DFT results

Crystal  Space group  Functional  Result
BaPd8As4  I4/m  r2SCAN  imaginary part of the interband dielectric function at 0.5 eV 66; imaginary part of the interband dielectric function at 0.75 eV 45; imaginary part of the interband dielectric function at 1 eV 42; imaginary part of the interband dielectric function at 1.25 eV 32; imaginary part of the interband dielectric function at 1.5 eV 22; imaginary part of the interband dielectric function at 2 eV 13
Zn3Sc3N  #227  r2SCAN  imaginary part of the interband dielectric function at 3 eV 9.5; imaginary part of the interband dielectric function at 5 eV 12
CuPd4LaSb2  #166  r2SCAN  imaginary part of the interband dielectric function at 3 eV 8.5; imaginary part of the interband dielectric function at 5 eV 7.6
AlCu2  #164  r2SCAN  imaginary part of the interband dielectric function at 3 eV 16; imaginary part of the interband dielectric function at 5 eV 6.4
Ga2Pt3Sb  #63  r2SCAN  imaginary part of the interband dielectric function at 3 eV 10; imaginary part of the interband dielectric function at 5 eV 9.3
Rh7ScCa2As3  #119  r2SCAN  imaginary part of the interband dielectric function at 3 eV 11; imaginary part of the interband dielectric function at 5 eV 6.1
Al2Cu4CaSr  #187  r2SCAN  imaginary part of the interband dielectric function at 3 eV 3.2; imaginary part of the interband dielectric function at 5 eV 4.7
LaRhCu  Imma  r2SCAN  imaginary part of the interband dielectric function at 0.5 eV 49; imaginary part of the interband dielectric function at 0.75 eV 45; imaginary part of the interband dielectric function at 1 eV 45; imaginary part of the interband dielectric function at 1.25 eV 39; imaginary part of the interband dielectric function at 1.5 eV 29; imaginary part of the interband dielectric function at 2 eV 21
Ga2Cu5Y  #71  r2SCAN  imaginary part of the interband dielectric function at 0.5 eV 104; imaginary part of the interband dielectric function at 0.75 eV 63; imaginary part of the interband dielectric function at 1 eV 37; imaginary part of the interband dielectric function at 1.25 eV 30; imaginary part of the interband dielectric function at 1.5 eV 18; imaginary part of the interband dielectric function at 2 eV 7.4
Bi3SrBa4O12  #12  r2SCAN  imaginary part of the interband dielectric function at 0.5 eV 0.00; imaginary part of the interband dielectric function at 0.75 eV 0.00; imaginary part of the interband dielectric function at 1 eV 0.00; imaginary part of the interband dielectric function at 1.25 eV 0.03; imaginary part of the interband dielectric function at 1.5 eV 0.56; imaginary part of the interband dielectric function at 2 eV 3.9
La4GeP2S  #10  r2SCAN+rVV10  imaginary part of the interband dielectric function at 0.5 eV 24; imaginary part of the interband dielectric function at 0.75 eV 20; imaginary part of the interband dielectric function at 1 eV 13; imaginary part of the interband dielectric function at 1.25 eV 9.9; imaginary part of the interband dielectric function at 1.5 eV 8.5; imaginary part of the interband dielectric function at 2 eV 7.5
Au2LaSi2  #139  r2SCAN  imaginary part of the interband dielectric function at 3 eV 16; imaginary part of the interband dielectric function at 5 eV 7.2